| crystal | symmetry | case | method | result |
|---|---|---|---|---|
| Rb3CoH6 | Fm-3m | +2.4% biaxial strain in the (111) plane, other dimensions held | HSE06 | average nearest-neighbor distance ⟨dNN⟩ 1.989 Å; shortest H–neighbor distance in the first coordination shell 1.574 Å; maximum first-shell bond length around hydrogen 1.574 Å |
| InBiTa2O8 | I-4 | on the lattice of InBiV2O8 | HSE06 | average nearest-neighbor distance ⟨dNN⟩ 1.927 Å; average Ta-site bond length (4 nearest neighbors) 1.867 Å |
| tetragonal Co₈Fe | I4/mmm | +1.6% uniaxial strain along [100], other dimensions held | GGA-PBEsol | average nearest-neighbor distance ⟨dNN⟩ 2.437 Å; shortest Co–neighbor distance in the first coordination shell 2.427 Å; maximum first-shell bond length around cobalt 2.542 Å |
| Pd6HfGe4 | P-6m2 | on the lattice of Ni6HfGe4 | r²SCAN | average nearest-neighbor distance ⟨dNN⟩ 2.345 Å; average first-shell bond length around the Pd site 2.518 Å |